[rev-vdW-DF2//r2SCAN+rVV10] CoCl2(10-14) with one added CoCl2 unit, reaction Co* + 2 Cl* + HI(g) → CoClI(g) + HCl(g) at the added Co atom (originally bonded to 4 Cl), 1.49 nm² cell (remark: r2SCAN+rVV10 missed its lab check on which materials etch; its electronic state is in doubt): total reaction energy per atom removed = 1.07 eV